| Crystal | Symmetry | Case | Functional | Remark | on-site spring constant k_min of boron in the most compliant direction [eV/Å²] | Intermediate principal on-site spring constant k_mid of boron [eV/Å²] | B self-force constant along the stiffest principal axis [eV/Å²] |
|---|---|---|---|---|---|---|---|
| ZnInGaO4 | R3m | B incorporated on the Ga sublattice (BGa), ordered model, q = +2, B relaxed off-site | r²SCAN | - | 20.4 | 26.1 | 30.0 |
| 4H-SiC | P6_3mc | B in an interstitial position (B_i), polytype 4H, total charge Q = +1 | PBEsol | from a small supercell, whose images affect the defect strongly | 9.1 | 13.4 | 13.4 |